Q: What does PET-MAD-S 1.6 (machine-learned potential) give for Pb5Ge2Sn3 (space group Imm2) ((010) plane strained biaxially by +1%)?
A: The atomic volume is 36.2 Å3/atom.